compound & symmetry & case & theory & remark & ionization energy [eV] \\
\hline
α-spodumene (AlLiSi2O6) & - & (001) surface, slab thickness = 7.4 Å & DFT-PBEsol & - & 6.2 \\
RbNaSe & P4/nmm & (100) surface, 7.2 Å film & DFT (r2SCAN) & - & 3.9 \\
TlHClBr & Cm & (010) surface, slab thickness = 15.0 Å & DFT (r2SCAN) & - & 6.3 \\
In2Sr3P4 & Pnnm & (001) surface, slab thickness = 8.6 Å & r2SCAN+D4 & - & 4.0 \\
InGaNAs & R3m & (11-20) surface, 7.4 Å film & DFT (r2SCAN) & - & 5.0 \\
InAgP2Se6 & P-31c & two-dimensional (2D) nanosheet, 2L & DFT (LDA) & - & 5.5 \\
Al2Si2P3Br3 & P31m & two-dimensional (2D) nanosheet, 3L & rev-vdW-DF2 & doubtful & 6.4 \\
ordered Rb0.5K0.5AgTe & P-3m1 & (11-20) surface, slab thickness = 9.5 Å & DFT (r2SCAN) & - & 4.6 \\
LaLi3As2 & P-3m1 & (10-10) surface, slab thickness = 18.7 Å & DFT (LDA) & - & 4.2 \\
WMoS4 & - & sheet & r2SCAN+rVV10 & - & 6.1 \\
NbLi3O4 & I4/mmm & (100) surface, slab thickness = 10.2 Å & MVS & - & 6.6 \\
Cu2AgPSe4 & I-42m & (100) surface, slab thickness = 14.3 Å & DFT-PBEsol & - & 5.2 \\